| formula | case | theory | remark | dissociation energy at 0 K [eV] |
|---|---|---|---|---|
| gas-phase dissociation GeMe2(NH2)2⁺ → GeMe2(NH2)⁺ + NH2 | - | ωB97M-V//ωB97X-D3(BJ) | not checked against measurements | 1.41 |
| gas-phase dissociation Cu(acac)(OH2)⁺ → Cu(acac)⁺ + H2O | acac: acetylacetonato | ωB97M-V//ωB97X-D3(BJ) | not checked against measurements; the double hybrid and the other functionals disagree; a structure keeps a stray imaginary mode | 1.67 |
| the gas-phase dissociation CoCp(OH2)⁺ → CoCp + H2O⁺ | - | ωB97M-V//ωB97X-D3(BJ) | not checked against measurements | 7.42 |
| the gas-phase dissociation SnMe2Br⁻ → SnMe2⁻ + Br | - | ωB97M-V//ωB97X-D3(BJ) | not checked against measurements | 4.05 |
| unimolecular decomposition of the isolated ZrCl2(NH2)2 cation to ZrCl2(NH2) + NH2⁺ | - | ωB97M-V//ωB97X-D3(BJ) | not checked against measurements | 6.15 |
| dissociation of rearranged ScHCl2⁺ into ScHCl and Cl⁺ in the gas phase | - | ωB97M-V//ωB97X-D3(BJ) | not checked against measurements | 9.03 |
| the gas-phase dissociation i-C3F7⁻ → CF3CF⁻ + CF3 | parent molecule: heptafluoroisopropyl radical | ωB97M-V//ωB97X-D3(BJ) | not checked against measurements | 4.51 |
| gas-phase dissociation WF6(PMe3)⁻ (in loosely held pieces) → WF6⁻ + PMe3 | - | ωB97M-V//ωB97X-D3(BJ) | not checked against measurements | 0.30 |
| CH3⁻ + CO fragmentation channel of gas-phase CH3CO⁻ | parent molecule: acetyl radical | ωB97M-V//ωB97X-D3(BJ) | not checked against measurements | 0.79 |
| gas-phase reaction CClBr2I⁻ → CClBrI + Br⁻ | - | ωB97M-V//ωB97X-D3(BJ) | not checked against measurements | 0.74 |
| dissociation of gaseous Ge(OH)3⁻ into Ge(OH)2⁻ and OH | - | ωB97M-V//ωB97X-D3(BJ) | not checked against measurements | 4.50 |
| gas-phase dissociation Cu(OAc)2⁺ → Cu(OAc) + OAc⁺ (rearranged) | - | ωB97M-V//ωB97X-D3(BJ) | not checked against measurements | 1.96 |
| cleavage of free RuO2I⁺ into RuOI and O with the charge retained on the O fragment | - | ωB97M-V//ωB97X-D3(BJ) | not checked against measurements; unsure, as CCSD(T) disagrees; a ground state's spin is unsure | 8.60 |
| gas-phase dissociation SiMe3(NCO)⁺ → SiMe2(NCO) + CH3⁺ | - | ωB97M-V//ωB97X-D3(BJ) | not checked against measurements | 4.13 |
| H loss from SiH3(NC4H8)⁺ to give SiH2(NC4H8)⁺ in the gas phase | ligand: pyrrolidino | ωB97M-V//ωB97X-D3(BJ) | not checked against measurements | 2.10 |
| Cl loss from WSCl2⁺ to give WSCl⁺ in the gas phase | - | ωB97M-V//ωB97X-D3(BJ) | not checked against measurements | 4.49 |
| gas-phase dissociation HNMe2⁺ → NHMe + CH3⁺ | parent molecule: dimethylamine | ωB97M-V//ωB97X-D3(BJ) | not checked against measurements | 4.98 |
| unimolecular decomposition of the isolated AlCl(OH)2 cation to AlCl(OH) + OH⁺ | - | ωB97M-V//ωB97X-D3(BJ) | not checked against measurements | 7.39 |
| gas-phase dissociation MgH(NMe2)⁺ → Mg(NMe2)⁺ + H | - | ωB97M-V//ωB97X-D3(BJ) | not checked against measurements; a ground state's spin is unsure | 2.66 |
| gas-phase reaction Ga(SiCl3)Cl2⁻ → Ga(SiCl3)Cl + Cl⁻ | - | ωB97M-V//ωB97X-D3(BJ) | not checked against measurements | 2.68 |
| the gas-phase dissociation SiMe3(dmae)⁺ → SiMe2(dmae)⁺ + CH3 | dmae: 2-dimethylaminoethoxo | ωB97M-V//ωB97X-D3(BJ) | not checked against measurements | 0.35 |
| gas-phase dissociation Hdmpd⁺ → (CH3)2CCHCCH2⁺ + CH3 | parent molecule: 2,4-dimethyl-1,3-pentadiene | ωB97M-V//ωB97X-D3(BJ) | not checked against measurements | 2.35 |
| gas-phase dissociation Ge(SiMe3)Cl3⁺ → Ge(SiMe3)Cl2 + Cl⁺ | - | ωB97M-V//ωB97X-D3(BJ) | not checked against measurements | 7.78 |
| the gas-phase dissociation HfCl3(OPh)⁻ → HfCl2(OPh)⁻ + Cl | - | ωB97M-V//ωB97X-D3(BJ) | not checked against measurements | 5.02 |